[HSE06//r²SCAN+rVV10] rearranged m-HfO2(001) slab with HF adsorbed on the bare surface at an areal density of 8.5 nm⁻², reaction HF(g) → HF(surface, split or whole), 1.05 nm² cell (remark: not checked against measurements; a rebuilt layer, which a real surface needn't reach): mean reaction energy between zero coverage and this coverage = -1.68 eV, mean ΔE_rxn from 5.7 nm⁻² up to this coverage = -1.18 eV
[r²SCAN+rVV10] F adsorbed on clean Al(100), coverage 12.6 nm⁻², reaction F(g) → F(surface), 1.27 nm² cell (remark: this method missed its lab check; a rebuilt layer, which a real surface needn't reach): mean reaction energy between zero coverage and this coverage = -5.75 eV
[HSE06//r²SCAN+rVV10] Si(111)(2×2) + 2.6 H/nm², adsorbed on the bare adatom–rest-atom surface, reaction H(g) → H(surface), 1.53 nm² cell (remark: r2SCAN+rVV10 missed its lab check on metals; a rebuilt layer, which a real surface needn't reach): mean reaction energy between zero coverage and this coverage = -3.39 eV
[RPBE//r²SCAN+rVV10] S adsorbed on clean Cu(110), coverage 11.2 nm⁻², reaction H2S(g) → S(surface) + H2(g), 0.72 nm² cell (remark: r2SCAN+rVV10 missed its lab check; a rebuilt layer, which a real surface needn't reach): mean reaction energy between zero coverage and this coverage = -0.47 eV